Calculations on monoclinic Cu3GeO2(PO4)2 [P2_1/m, No. 11] with r2SCAN shifted to the HSE06 gap yield an optical absorption edge at 1 μm⁻¹ (direct transitions only) of 4.23 eV, a calculated absorption onset relative to the band gap of 0.03 eV, an optical absorption edge at 10 μm⁻¹ (direct transitions only) of 4.29 eV, a linear absorption coefficient (direct transitions, 589 nm) of 0.00 per μm and an ideal solar cell efficiency for a 0.5 μm thick absorber with direct absorption only of 0.0 %. With r2SCAN+rVV10, we obtain for monoclinic SbAsSe3 [P2_1/m, No. 11] a modulus of the arsenic nuclear quadrupole coupling e²Qq/h of 64.0 MHz and a highest NQR transition frequency for As of 32.6 MHz. With r2SCAN+rVV10, we obtain for Sr2LaInO [P4/mmm] an atomic volume of 26.9 Å^3/atom. With r2SCAN, we obtain for Nb4CoRh5 [P-1] a bulk resistivity times mean free path along the axis where the product is largest of 24.9 ×10⁻¹⁶ Ω m². Calculations on tin-119 Mössbauer spectra of rhombohedral Mg3Sn4 [R-3m, No. 166] with r2SCAN yield an average isomer shift relative to CaSnO3 or SnO2 of 2.61 mm/s. Calculations on BaAgIn2Sn [I4mm] with r2SCAN yield a shear modulus of 23.2 GPa, an elastic modulus (E) of 59.7 GPa, a Poisson's ratio (μ) of 0.29, a ρ_calc of 6.92 g/cc, a hydrostatic bulk modulus of 46.2 GPa and an A_U of 0.17. Calculations on Ba3ZnGe3 [C2/m] with r2SCAN yield a minimum zinc–germanium bond distance d_min of 2.64 angstrom, a minimum Ge–Ge interatomic distance of 2.65 angstrom and a minimum barium–germanium bond distance d_min of 3.31 angstrom. With r2SCAN+U, we obtain for monoclinic MgCrSi2O6 [C2/c, No. 15] an atomic volume of 10.6 Å^3/atom. Calculations on Sc7Ge2Te2 [Imm2] with r2SCAN yield a Te 5s electron count per atom (filled states) of 1.7, a mean energy of the filled tellurium 5s states measured from the Fermi level of -12.70 eV, a Te 5p electron count per atom (filled states) of 4.6 and a mean energy of the filled tellurium 5p states measured from the Fermi level of -4.44 eV. With HSE06, we obtain for monoclinic AmWO4 [C2/c, No. 15] a calculated lowest direct bandgap of 0.92 eV. With r2SCAN, we obtain for Hf2AgZn6 [P6/mmm] a Fermi-level DOS projected onto Hf 5d orbitals (per eV per Hf atom) of 1.31, a Fermi-level DOS projected onto Ag 4d orbitals (per eV per Ag atom) of 0.036 and a Fermi-level DOS projected onto Zn 3d orbitals (per eV per Zn atom) of 0.016. With r2SCAN, we obtain for orthorhombic La2Zn2In [Cmmm, No. 65] an atomic volume of 25.9 Å^3/atom. Calculations on orthorhombic SrAl2Si2 [Pnma, No. 62] with r2SCAN yield a total solar absorptance of an opaque surface of 53 %, a visible light transmittance of a 10 nm film of 16 %, a bandwidth of hyperbolic dispersion of 0.00 eV and an average interband ε₂ between 800 and 2500 nm of 2.8. Calculations on tetragonal Ta2MnRu3 [P4/mmm, No. 123] with r2SCAN yield an absolute value of the spin moment μ_S at the Mn site (SOC included) of 4.01 Bohr magnetons. Calculations on hexagonal DyRh3B2 [P6/mmm, No. 191] with r2SCAN yield a shear modulus of 114 GPa, an elastic modulus (E) of 294 GPa, a Poisson's ratio (μ) of 0.29, a ρ_calc of 10.5 g/cc, a hydrostatic bulk modulus of 228 GPa and an A_U of 0.25. With r2SCAN, we obtain for tetragonal WMo6Cr [P4/mmm, No. 123] a bulk resistivity times mean free path along the axis where the product is largest of 11.3 ×10⁻¹⁶ Ω m² and a spin polarisation of the current of -23 %.